| Formula | Symmetry | Functional | Result |
|---|---|---|---|
| Ca₃Ag₂Zn₂P₄ | P3̄m1, trigonal | r²SCAN | phonon mean free path at 50% cumulative lattice thermal conductivity at room temperature (BTE, r2SCAN) 14.9 nm; four-phonon scattering rate of heat-carrying phonons normalized to their total rate at room temperature (Boltzmann equation, r2SCAN functional) 10.1 % |
| Sc₆CP₂(011) slab | P2₁/c, monoclinic | r²SCAN | electron work function 3.45 eV |
| ZnZrCl₆ | P3̄1c, trigonal | a fit to the RPA's screening (on r2SCAN's bands) | inverse screening length 1.28 Å⁻¹ |
| LaCu₂In₂(310) slab | C2/m, monoclinic | GGA-PBEsol | electron work function 3.85 eV |